DFT results

RPBE//PBE0-D3(BJ) gives the gas-phase reaction SiHF3 → SiF3 + H (remark: not checked against measurements) a reaction enthalpy at 298 K of 379.5 kJ/mol. ωB97X-D3(BJ) gives gaseous HfS⁺ (doublet, cation of: hafnium monosulfide) a zero-point energy of 0.037 eV and a harmonic wavenumber of 603 cm-1. r2SCAN ΔSCF on r2SCAN+rVV10 geometries gives an S atom (in OS; bonded to O, and to 2 Ru of the surface) of reacted SOCl2 (split into OS (on Ru) and 2 × Cl (on Ru)) on Ru(0001), with a quarter layer of O in hcp hollows (2×2) (coverage 0.99 per nm²) (remark: not checked against measurements; other products may be lower) a core-level S 2p3/2 binding-energy shift (relative to S bonded to O and 2 Cl in gaseous SOCl2, after adding the adsorbate-free surface's work function) of -6.32 eV, an initial-state part of the S 2p3/2 shift (relative to S bonded to O and 2 Cl in gaseous SOCl2, after adding the adsorbate-free surface's work function) of -2.57 eV and a final-state (screening) part of the S 2p3/2 shift (relative to S bonded to O and 2 Cl in gaseous SOCl2, after adding the adsorbate-free surface's work function) of -3.75 eV. LAK on r2SCAN geometries gives an O atom (neighbours Ga at 1.81 Å (which has 4 O), Zn at 1.94 Å (5 O), Zn at 1.99 Å (3 O); 2.85 Å from the defect) at an O vacancy (charge 0; the missing O was bonded to 1 In, 1 Ga and 1 Zn; nearest metals In at 1.7 Å, Zn at 2.0 Å, Ga at 2.1 Å, Zn at 2.8 Å and Ga at 3.1 Å) in amorphous InGaZnO4 cooled from the melt at 3 K/ps (remark: such values missed their lab check; a learned potential made the glass; it may ionize in a larger cell) a quadrupole coupling C_Q of ¹⁷O of 4.29 MHz and a field-gradient asymmetry η of 0.57. CCSD(T)//ωB97X-D3(BJ) gives the gas-phase dissociative ionization e⁻ + ClF4 → ClF3 + F⁺ + 2 e⁻ (remark: not checked against measurements) a thermochemical threshold energy at 0 K of 17.75 eV. rev-vdW-DF2 gives Rh(111) with adsorbed CH3CH(CH3)NH2 a shortest bond from adsorbate N to surface Rh of 2.14 Å, a C-C bond length within the adsorbate of 1.52 Å and a C-N bond length within the adsorbate of 1.50 Å. r2SCAN gives Ba on Hf's site next to Si on Hf's site in monoclinic HfO2 (P21/c) (charge -2, C1 symmetry, local vibrational mode: the 2nd highest of 2, mainly a stretch of O-Si) (remark: its lab check passed, but had no case like this) a harmonic wavenumber of 880 cm-1, a harmonic wavenumber (³⁰Si in place of ²⁸Si at the defect's Si) of 871 cm-1 and a harmonic wavenumber (¹⁸O in place of ¹⁶O at an O 1.64 Å from the defect's Si) of 853 cm-1. r2SCAN+rVV10 predicts that Ruddlesden-Popper Ca2TiO4 ((001) film at 0% biaxial strain, space group Pbca, the ideal Ruddlesden-Popper cell's axes a ≤ b) (remark: this method missed its lab check; r2SCAN+rVV10 missed a lab check of how strain shifts anatase's soft mode) has a soft-mode frequency along a of 118 cm-1, a soft-mode frequency along b of 118 cm-1, a soft-mode frequency along c of 270 cm-1, a soft-mode share of the ionic permittivity along a of 0.36, a soft-mode share of the ionic permittivity along b of 0.36 and a soft-mode share of the ionic permittivity along c of 0.10. r2SCAN gives cleavage through a sheet of interstitial H in the (111) plane of C (Fd-3m) (18.24 H per nm² or 1 per primitive cell of the plane, neutral cell, cut between atomic planes 1.54 Å apart) (remark: not checked against measurements; the guests by themselves already part the crystal) a change in the relaxed work of separation per H atom (its segregation energy from the crystal to the new surface, negative if it embrittles) of -3.33 eV, a relative change in the relaxed work of separation (from the pure crystal's) of -98.4 % and a relaxed work of separation (both faces together) of 0.160 J/m². scalar-relativistic r2SCAN gives an isolated pair of neutral Li and O atoms (lowest electronic state found, classical scattering by the repulsive part of the potential, by centre-of-mass energy) (remark: not checked against measurements) a momentum-transfer cross section (at 100 eV) of 0.804 Å², a momentum-transfer cross section (at 300 eV) of 0.352 Å², a momentum-transfer cross section (at 1000 eV) of 0.123 Å² and a momentum-transfer cross section (at 3000 eV) of 0.0354 Å². r2SCAN+rVV10//rev-vdW-DF2 gives the reaction Ti(N(CH3)2)2* → Ti(N(CH3)2)* + N(CH3)2* on Si-terminated C49-TiSi2(021) (axes a < c < b) (remark: the same calculation in rev-vdW-DF2 missed its lab check) an activation barrier from the adsorbed reactant of 0.38 eV. ωB97M-V//PBE0-D3(BJ) predicts that the gas-phase reaction Mn(MeCp)(CO)3 → Mn(MeCp)(CO)2 + CO (remark: this method missed its lab check; unsure, as CCSD(T) disagrees; a ground state's spin is unsure) has a bond dissociation enthalpy at 298 K of 180.4 kJ/mol, a Gibbs energy of reaction at 298 K and 1 bar of 128 kJ/mol, a Gibbs energy of reaction at 500 K and 1 bar of 92 kJ/mol and a Gibbs energy of reaction at 700 K and 1 bar of 56 kJ/mol.